DFT results

Compound; Space group; System; Theory; Substitution energy [eV]
rhombohedral Ga₃Mg₂Ru; R3̄m; Zn-for-Ga substitution (ZnGa), 1 of 12 replaced; DFT-HSE06; 0.0